{"formula": "Zr2PtGa2", "sg": "No. 12", "xc": "DFT-r2SCAN", "states at Fermi level with spin-orbit coupling [per eV per atom]": 0.78}
{"formula": "InBi", "sg": "Cmce", "xc": "r²SCAN+rVV10", "states at Fermi level with spin-orbit coupling [per eV per atom]": 0.63}
{"formula": "Ni5Ir2Zn", "sg": "No. 42", "xc": "DFT-r2SCAN", "states at Fermi level with spin-orbit coupling [per eV per atom]": 1.15, "cohesive energy with spin-orbit coupling [eV/atom]": 4.68}
{"formula": "Mg2IrSi2", "sg": "No. 127", "xc": "DFT-r2SCAN", "states at Fermi level with spin-orbit coupling [per eV per atom]": 0.14, "cohesive energy with spin-orbit coupling [eV/atom]": 4.32}